Computed values

Compound; Symmetry; Case; Method; Remark; Axial ⁶³Cu hyperfine coupling b (A∥ = a + 2b) [MHz]
alpha-quartz SiO2; P3221; C on O's site next to interstitial Cu, charge 0, spin 1/2, about C1 symmetry, nucleus: Cu with 1 C at 1.82 Å and 1 O at 1.94 Å, part of the defect, 1.82 Å from the atom with the most spin; DD-PBE0 on HSE06 geometries; "transition-metal guests' couplings missed their lab check; the orbital term is left out, and may be large"; -44.6